First-principles data

r2SCAN meta-GGA predicts that orthorhombic Y3MgAu3In2 (No. 38) has an imaginary dielectric function ε2 (interband only) at 3 eV of 14 and an imaginary dielectric function ε2 (interband only) at 5 eV of 6.8.
r2SCAN+rVV10 gives orthorhombic Sr6PdPt (No. 38) a width of the hyperbolic frequency range of 0.00 eV and an average interband dielectric loss factor ε″ over the 800–2500 nm band of 32.
r2SCAN meta-GGA predicts that hexagonal Ta4V3 (No. 191) has a first-neighbor distance r(V–V) of 2.48 Å and a first-neighbor distance r(Ta–Ta) of 2.57 Å.
r2SCAN meta-GGA gives tetragonal Ta4NiGa (No. 97) a reflectance at a wavelength of 450 nm of 50 %, a reflectance at a wavelength of 550 nm of 50 %, a reflectance at a wavelength of 633 nm of 53 % and a reflectance at a wavelength of 650 nm of 54 %.
r2SCAN meta-GGA predicts that monoclinic CrAs4 (No. 15) has a Bader volume averaged over Cr sites of 11.6 Å³ and a Bader volume averaged over As sites of 22.3 Å³.
r2SCAN meta-GGA gives tetragonal Y2FeAgC (No. 123) a real permittivity ε′ at 633 nm of 4.6 and an imaginary part of the dielectric constant at a wavelength of 633 nm of 15.
r2SCAN meta-GGA predicts that rhombohedral V3FeRu4 (No. 166) has a V 3d partial density of states at the Fermi level per eV per V atom of 1.05, a Fe 3d partial density of states at the Fermi level per eV per Fe atom of 1.16 and a Ru 4d partial density of states at the Fermi level per eV per Ru atom of 0.35.
r2SCAN meta-GGA predicts that tetragonal Sr2Rh4Ga3Sn (No. 115) has a real permittivity ε′ at 633 nm of -5.8 and an imaginary part of the dielectric constant at a wavelength of 633 nm of 17.
r2SCAN meta-GGA predicts that the 197Au Mössbauer spectrum of Fe3AuN (Pm-3m) has a quadrupole splitting (QS) at the Au site of 0.00 mm/s.
r2SCAN meta-GGA predicts that monoclinic Fe3Pt5 (No. 15) has an atomic volume of 14.4 Å³/atom.
r2SCAN+rVV10 predicts that Ag2(NH3)4SO4 (P-421c) has an energy above the ground-state hull of 43 meV per atom, an atomization energy per atom of 3.60 eV atom⁻¹ and a density of 2.89 g cm⁻³. Experiment gives it a density of 2.7695 g/cm³ (single crystal, 293 K).
r2SCAN meta-GGA predicts that tetragonal MgInSn2 (No. 123) has an electronic density of states N(EF) with SO coupling of 0.40 per eV per atom.
r2SCAN meta-GGA gives orthorhombic BaCu2Se2 (No. 70) an energy separation between the two highest valence bands of 0.03 eV.
r2SCAN meta-GGA predicts that Ba2Rh5As4 (Fmmm) has an average interband dielectric loss factor ε″ over the 800–2500 nm band of 29.
HSE06 hybrid DFT predicts that V2OF5 (P1) has a computed lowest direct bandgap of 2.95 eV.
r2SCAN meta-GGA predicts that tetragonal Zr4PdGe (No. 124) has a net spin moment of 0.00 μ_B/atom.
r2SCAN+rVV10 predicts that monoclinic Sc4CBr4Cl (No. 12) has a chlorine 3p occupation number per atom of 5.6 and an occupied Cl 3p band centre relative to EF of -5.79 eV.
r2SCAN meta-GGA gives tetragonal Y2MgIr3Si4 (No. 115) an yttrium 4d occupation number per atom of 2.1, an occupied Y 4d band centre relative to EF of -2.73 eV, an iridium 5d occupation number per atom of 8.2, an occupied Ir 5d band centre relative to EF of -3.29 eV, a silicon 3p occupation number per atom of 3.0 and an occupied Si 3p band centre relative to EF of -3.79 eV.
r2SCAN meta-GGA predicts that orthorhombic SrPt2Zn5 (No. 71) has an electronic density of states N(EF) with SO coupling of 0.41 per eV per atom.
r2SCAN shifted to the HSE06 gap predicts that monoclinic La2LuRhO6 (No. 14) has a zero-frequency electronic refractive index of 2.18, a high-frequency dielectric constant ε∞ of 4.76, an index of refraction n for 589 nm light of 2.24, a long-wavelength Δn of 0.026, a birefringence value (Δn) at λ = 589 nm of 0.029 and an Abbe value of 29.
r2SCAN shifted to the HSE06 gap gives glaserite K1.5Na0.5SO4 a threshold energy for direct absorption of 1 per micrometer of 9.00 eV, a computed absorption onset energy minus bandgap of 1.54 eV, a threshold energy for direct absorption of 10 per micrometer of 9.58 eV, an optical absorption coefficient for vertical transitions at a wavelength of 589 nm of 0.00 per μm and a photovoltaic efficiency limit of a 0.5 μm film from direct optical transitions of 0.0 %.
r2SCAN meta-GGA gives β-PdZn (No. 123) a product of resistivity and electron mean free path along the least favourable axis of 13.9 ×10⁻¹⁶ Ω m².
r2SCAN+rVV10 predicts that Cs2MnAlS4 (Fddd) has a separation of the two highest valence bands in the VBM spin channel of 0.01 eV.
r2SCAN meta-GGA gives monoclinic Ca2AlNbO6 (No. 12) a nearest-neighbour bond length d(Al–O) of 1.90 Å, a nearest-neighbour bond length d(Nb–O) of 1.98 Å and a nearest-neighbour bond length d(Ca–O) of 2.34 Å.
r2SCAN shifted to the HSE06 gap gives triclinic K10Be4O9 (No. 2) a zero-frequency electronic refractive index of 1.63, a high-frequency dielectric constant ε∞ of 2.65, an index of refraction n for 589 nm light of 1.65, a long-wavelength Δn of 0.014, a birefringence value (Δn) at λ = 589 nm of 0.015 and an Abbe value of 39.
r2SCAN meta-GGA predicts that tetragonal SrPd2Zn9 (No. 141) has a formation energy of -0.36 eV atom⁻¹.
r2SCAN meta-GGA gives NiCu4Zn4 (I4/mmm) an elastic shear modulus of 43.5 GPa, a Young's modulus of elasticity of 119 GPa, a Poisson ratio (ν) of 0.36, a density of 8.72 g cm⁻³, a bulk modulus under hydrostatic loading of 143 GPa and a universal elastic anisotropy (AU) of 4.0.
r2SCAN meta-GGA predicts that rhombohedral Y3Ni8Ag (No. 160) has a computed band gap Eg of 0.00 eV.
r2SCAN meta-GGA gives hexagonal Mg3MnH7 (No. 194) an elastic shear modulus of 54.4 GPa, a Young's modulus of elasticity of 129 GPa, a Poisson ratio (ν) of 0.19, a density of 2.35 g cm⁻³, a bulk modulus under hydrostatic loading of 67.8 GPa and a universal elastic anisotropy (AU) of 0.12. Measurements on it find a density of 2.3 g/cm³.
r2SCAN+rVV10 gives Nb2NiSe4S2 (C2/m) a formation energy of -0.84 eV atom⁻¹.
r2SCAN meta-GGA gives orthorhombic Sr6Pd5 (No. 71) an imaginary dielectric function ε2 (interband only) at 0.5 eV of 53, an imaginary dielectric function ε2 (interband only) at 0.75 eV of 48, an imaginary dielectric function ε2 (interband only) at 1 eV of 26, an imaginary dielectric function ε2 (interband only) at 1.25 eV of 25, an imaginary dielectric function ε2 (interband only) at 1.5 eV of 23 and an imaginary dielectric function ε2 (interband only) at 2 eV of 12.
r2SCAN meta-GGA gives tetragonal Hf4TaFe5 (No. 123) a Hf 5d partial density of states at the Fermi level per eV per Hf atom of 0.25, a Ta 5d partial density of states at the Fermi level per eV per Ta atom of 0.52 and a Fe 3d partial density of states at the Fermi level per eV per Fe atom of 0.36.